Computed values

[DFT (LDA)] ordered BaMg2In0.5Ga1.5 (#115), substitutional Li impurity at the Mg site (site 2 of 3), 1/16 substitution (remark: doubtful: it includes the strain energy of another functional's geometry): energy of substitution = 0.4 eV